{"compound": "t-Hf0.5Zr0.5O2:Al (P42/nmc) with 6.25% Al on the cation sublattice and 1.56% charge-compensating V_O on the O sublattice", "system": "stress-free, one quasi-random Hf15Zr15Al2O63 cell", "method": "GGA-PBEsol", "remark": "not checked against measurements; the cell is held, and may deform if free", "ε_∞ (mean)": 5.23}
{"compound": "Al2O3 film on the GaN(0001) substrate", "system": "O atom (bonded to 3 Al at 1.75 to 2.05 Å; 2.9 Å from the defect's centre; 5.1 Å into the amorphous Al2O3 from the interface at the Ga face (0001) of GaN) at an O vacancy (charge 0; 3.6 Å into the amorphous Al2O3 from the interface at the Ga face (0001) of GaN) in a stack", "method": "PBEsol ΔSCF on HSE06 geometries", "remark": "atoms' shifts narrowly missed their lab check; one small model of the interface; the glass has partly ordered", "core-level shift (CLS) of O 1s from its mean binding energy inside the pristine (defect-free) amorphous Al2O3 [eV]": -0.78, "initial-state part of ΔE_B(O 1s) w.r.t. the mean E_B of interior sites in amorphous Al2O3 with the defect absent [eV]": -0.47, "final-state contribution to the O 1s core-level shift relative to the mean line inside defect-free amorphous Al2O3 [eV]": -0.31}
{"compound": "initially bare Al(111), after adsorbing 4.8 O per nm²", "system": "reaction O(g) → O(surface), 0.83 nm² cell", "method": "RPBE//r2SCAN+rVV10", "remark": "r2SCAN+rVV10 missed its lab check", "average ΔE of reaction over the coverage range from zero to the present coverage [eV]": -6.96}
{"compound": "a-InGaZnO (In:Ga:Zn = 1:4:1)", "system": "O vacancy holding one H (charge 0; with one electron trapped on metals)", "method": "HSE06 on r2SCAN geometries", "remark": "not checked against measurements; a learned potential made the glass; such forms are almost never the stable ones; some sites may ionize in a larger cell; some sites aren't minima in HSE06", "square root of the second central moment of the full In, Ga and H EPR hyperfine pattern (mean over 8 sites) [mT]": 175.5, "total In, Ga and H hyperfine broadening of the ESR signal (1σ), lowest of 8 sites [mT]": 72.7, "standard deviation σ of the entire electron paramagnetic resonance spectrum due to indium, gallium and hydrogen hyperfine splittings, largest of 8 sites [mT]": 540.8, "standard deviation (1σ) across 8 sites of the overall rms ESR linewidth from In, Ga and H hyperfine coupling [mT]": 152.6}
{"compound": "bare W(110)", "system": "reaction Hf(NMe2)4 → C8H23HfN4* + H* (by C-H scission; Hf(NMe2)4 = tetrakis(dimethylamido)hafnium) at a full inhibitor layer of trimethylamine (bound by NMe3 → C3H8N* + ½ H2; 3.4 per nm²), less one molecule per cell,, 1.48 nm² cell, gas at 10 Pa", "method": "transition-state theory on optB88-vdW//r2SCAN+rVV10", "remark": "not checked against measurements; with estimated vibrations", "Arrhenius activation energy of the surface reaction starting from the adsorbed state at 250 °C [eV]": 1.02, "log10 of the rate constant from the adsorbed state in s⁻¹ at 250 °C": -1.4, "log10 of the back-reaction rate constant in s⁻¹ at 250 °C": -0.5, "log10 γ (γ = reaction probability per collision) at 250 °C": -11.8}
{"compound": "unimolecular decomposition WH2F3⁻ → F + WH2F2⁻ in vacuum", "method": "ωB97M-V//ωB97X-D3(BJ)", "remark": "not checked against measurements; a ground state's spin is unsure; spin-contaminated", "0 K dissociation energy [eV]": 6.00}
{"compound": "SiH2F2* → SiHF2* + H* on Ru/Si-terminated RuSi(110) with the CsCl structure", "method": "optB88-vdW//rev-vdW-DF2", "remark": "the same calculation in rev-vdW-DF2 missed its lab check; it probably has a faster way to split", "intrinsic activation energy of the surface step, from the adsorbed reactant [eV]": 0.36, "E_TS relative to the gas-phase reactant [eV]": -1.06}
{"compound": "hydroxylated α-cristobalite SiO2(101) (single silanols, 4.9 OH/nm²)", "system": "band of the bend of OH bonded to Si (mixed with the Si-O stretch of OH bonded to Si; one mode per cell) at the reacting site before the step O-HfCl3* + H2S → O-HfCl2(SH)* + HCl (earlier: HfCl4 binds at O-H and loses Cl as HCl), 1.6 nm² cell", "method": "r2SCAN+rVV10", "remark": "not checked against measurements", "IR intensity per cell with the field normal to the surface [km/mol]": 49}
{"compound": "amorphous Al2O3", "system": "one He atom, at one cell's bottleneck, in a ring of 5 Al and 5 O atoms, centred 1.58 Å from the nearest atom of the undisturbed glass, closest contact He to Al 1.74 Å", "method": "r2SCAN+rVV10", "remark": "not checked against measurements; a learned potential made the glass; bonds of the glass change", "bottleneck energy of the easiest permeation path through the glass, relative to the permeant in vacuum [eV]": 1.94, "diffusion barrier (highest point on the lowest-barrier path through the glass, relative to the lowest-energy site) [eV]": 1.83, "ZPVE contribution to the permeation energy barrier [eV]": 0.09}
{"compound": "SnCl4 adsorbed on bare Si(100), with buckled dimers (p(2×2))", "system": "coverage 0.85 per nm², intact", "method": "r2SCAN+rVV10", "remark": "this method missed its lab check; partly dissociated, with a bond stretched by over 18%; at best metastable, as a reacted form is lower in r2SCAN+rVV10", "adsorption energy (negative if bound) [eV]": -4.35}
{"compound": "amorphous InGaZnO4 with 6.9 OH per nm²", "system": "reaction O-Ta(NMe2)4* + H2O → O-Ta(NMe2)3(OH)* + HNMe2 (co-reactant's ligand exchange; following O-H* + Ta(NMe2)5 → O-Ta(NMe2)4* + HNMe2; the grafted Ta is bonded to two O of the surface), 1.16 nm² cell", "method": "HSE06-D3(BJ)//r2SCAN+rVV10", "remark": "r2SCAN+rVV10 missed its lab check on barriers; a higher saddle may lie on the way; a lower path may exist; one patch of a glass that a learned potential made; the barrier may be largely the molecule's release from another site", "energy barrier measured from the adsorbed state [eV]": 1.51, "TS energy vs. separated reactants [eV]": 0.64, "reverse activation energy from the adsorbed products [eV]": 1.57}
{"compound": "bare bixbyite In2O3(111)", "system": "ligand transfer O* + BBr3 → O-BBr2* + Br*, which hands Br to a top In atom (originally bonded to 5 O), 1.78 nm² cell", "method": "rev-vdW-DF2//r2SCAN+rVV10", "remark": "not checked against measurements; a higher saddle may lie on the way; the barrier may be largely the molecule's release from another site; the ligand ends on another atom; the saddle covers only a later part of the step; the saddle covers only part of the step", "reverse activation energy [eV]": 0.03}
{"compound": "GaAs", "space_group": "F-43m", "system": "in shear on (001) along [100], other stresses relaxed", "method": "r²SCAN", "volume strain ε_V under 1.4% applied shear strain [%]": 0.0, "volume strain ε_V under 3.5% applied shear strain [%]": 0.0, "volume strain ε_V under 7% applied shear strain [%]": 0.1, "volume strain ε_V under 10.5% applied shear strain [%]": 0.3, "volume strain ε_V under 14% applied shear strain [%]": 0.4, "volume strain ε_V under 17.5% applied shear strain [%]": 0.8}
{"compound": "acac adsorbed on Ni/Si-terminated NiSi(010) (axes b < a < c)", "system": "acac: acetylacetonate", "method": "r2SCAN+rVV10//rev-vdW-DF2", "remark": "the same calculation in rev-vdW-DF2 missed its lab check", "formation energy referenced to gas-phase CH4, H2O and H2 [eV]": 2.72}
{"compound": "wurtzite Al0.75Sc0.25N with La on 8.33% of the cation sites", "system": "(0001) film at 0% biaxial strain, one quasi-random Al32Sc12La4N48 cell, single domain", "method": "GGA-PBEsol", "remark": "the same calculation in r2SCAN+rVV10 missed its lab check", "d33,eff of a clamped film along the film normal [pm/V]": 11.58}
{"compound": "monoclinic HfO2(001) sandwiched between TaN(001) electrodes", "system": "added O atom (bonded to 5 Ta at 2.11 to 2.54 Å; in the electrode's outer plane) at O on N's site (in the electrode's outer plane) in a stack", "method": "PBEsol ΔSCF on r2SCAN geometries", "remark": "atoms' shifts narrowly missed their lab check; one small model of the interface; the stack has a lower, rebuilt form; the oxide's binding energies are probably too high", "Fermi-level-referenced O 1s binding energy (calibrated with one measured line) [eV]": 531.82}
{"compound": "TaN", "space_group": "P-6m2", "system": "interstitial Al", "method": "r²SCAN", "net Bader charge of aluminum [e]": 1.54, "local magnetic moment on Al [Bohr magnetons]": 0.0, "relaxation volume [Å^3]": 15.0, "minimum Al-N distance [angstrom]": 1.80}
{"compound": "tetragonal (P42/nmc) Hf0.5Zr0.5O2 with W on 6.25% of the cation sites and compensating vacancies on 3.12% of the cation sites", "system": "stress-free, one quasi-random Zr15Hf14W2O64 cell", "method": "r2SCAN+rVV10", "remark": "the tetragonal cell is distorted, and is tetragonal only on average", "average Bader charge of W [e]": 3.12, "average Bader charge of Hf [e]": 2.74, "average Bader charge of Zr [e]": 2.69, "average Bader charge of O [e]": -1.33}
{"compound": "a-InGaZnO (In:Ga:Zn = 4:2:3)", "system": "O atom (bonded to 2 In and 2 Zn at 1.94 to 2.23 Å), defect-free, quenched sample 5", "method": "LAK on r2SCAN geometries", "remark": "such values missed their lab check; a learned potential made the glass", "¹⁷O QCC (C_Q) [MHz]": -1.48}
{"compound": "gas-phase dissociation MoCl(PMe3)⁺ → MoCl⁺ + PMe3", "method": "ωB97M-V//ωB97X-D3(BJ)", "remark": "not checked against measurements", "0 K dissociation energy [eV]": 3.17}
{"compound": "bare Mo(110) surface", "system": "butanal adsorbed, 1.12 nm² cell", "method": "transition-state theory on r2SCAN+rVV10", "Arrhenius parameter E_a of molecular desorption at 250 °C [eV]": 2.59, "log10 of the pre-exponential for desorption of the adsorbed molecule without reaction, in s⁻¹, at 250 °C": 18.7, "log10 of the rate constant for non-dissociative desorption in s⁻¹ at 150 °C": -12.1, "log10 of the rate constant for non-dissociative desorption in s⁻¹ at 250 °C": -6.2, "log10 of the rate constant for non-dissociative desorption in s⁻¹ at 350 °C": -2.2, "log10 of the rate constant for non-dissociative desorption in s⁻¹ at 450 °C": 0.6}
{"compound": "aluminum-doped wurtzite Ga0.75Sc0.25N (25% of cation sites)", "system": "stress-free, one quasi-random Ga24Sc12Al12N48 cell, single domain", "method": "r²SCAN", "remark": "not checked against measurements", "e33 [C m⁻²]": 1.67, "e31 [C m⁻²]": -0.55, "e15 [C m⁻²]": -0.25, "effective e31 of a clamped film [C m⁻²]": -1.30}
{"compound": "β-brass (ZnCu)", "space_group": "Pm-3m", "system": "(110) top surface, current in that plane and perpendicular to [001], single crystal with fully diffuse surfaces", "method": "r2SCAN + a Boltzmann size-effect model", "remark": "not checked against measurements; its bulk resistivity comes from a calculation that missed its lab check", "resistivity of a 5 nm wide square wire at 295 K [uOhm cm]": 20.2, "resistivity of a 10 nm wide square wire at 295 K [uOhm cm]": 11.8, "resistivity of a 20 nm wide square wire at 295 K [uOhm cm]": 7.61}
{"compound": "atomic O adsorbed on amorphous Si3N4 with 4.3 F and 4.3 NH per nm²", "system": "coverage 0.86 per nm²", "method": "rev-vdW-DF2//r2SCAN+rVV10", "remark": "not checked against measurements; one small patch, and a learned potential made the glass; the surface is metastable, as it has a lower form; a bond of the surface opens", "adsorption energy (negative if bound) [eV]": -5.69, "E_ad referenced to 0.5 O2 [eV]": -2.61}